DFT results

According to r2SCAN meta-GGA, LaYCuZn (F-43m) has a d_NN(La–Cu) of 3.13 Å, a d_NN(La–Zn) of 3.13 Å and a d_NN(Y–Cu) of 3.13 Å.
At the r2SCAN+rVV10 level, cesium lanthanum mercury chloride (CsLaHgCl6) (#163) shows a mean Cs Bader volume of 39.9 Å3, a mean La Bader volume of 21.0 Å3, a mean Hg Bader volume of 19.9 Å3 and a mean Cl Bader volume of 35.4 Å3.
At the r2SCAN meta-GGA level, the Mg-Ni-Sn compound MgNi4Sn6 (#121) shows an imaginary part of the interband dielectric function at 0.5 eV of 130, an imaginary part of the interband dielectric function at 0.75 eV of 77, an imaginary part of the interband dielectric function at 1 eV of 34, an imaginary part of the interband dielectric function at 1.25 eV of 19, an imaginary part of the interband dielectric function at 1.5 eV of 16 and an imaginary part of the interband dielectric function at 2 eV of 20.
At the r2SCAN meta-GGA level, the Sr-Ir-Al compound Sr2Ir2Al (#71) shows a Sr 4d partial density of states at the Fermi level per eV per Sr atom of 0.22, an Ir 5d partial density of states at the Fermi level per eV per Ir atom of 0.40 and an Al 3p partial density of states at the Fermi level per eV per Al atom of 0.25.
At the r2SCAN meta-GGA level, potassium sodium thallium oxide (K2NaTlO3) (#14) shows a bulk/shear modulus ratio of 2.15, a speed of sound (longitudinal) of 3.75 km s⁻¹, a shear wave velocity of 2.01 km s⁻¹, a v_m of 2.24 km s⁻¹, a θ_D of 251 K and a minimum lattice thermal conductivity κ_min of 0.61 W/m-K.
At the r2SCAN meta-GGA level, CaYRhPt (P4mm) shows a g(E_F) of 0.28 per eV per atom.
At the r2SCAN meta-GGA level, the Mg-Zn-Ga compound Mg6Zn5Ga (#65) shows a small-sphere absorption in water over the 400–700 nm range of 9.1 μm²/μm³ and a small-sphere absorption in water over the 700–1350 nm range of 0.82 μm²/μm³.
At the r2SCAN meta-GGA level, In3GaSn (P21/m) shows a mean Bader effective charge Q_B of In of 0.13 e, a mean Bader effective charge Q_B of Ga of -0.27 e and a mean Bader effective charge Q_B of Sn of -0.13 e.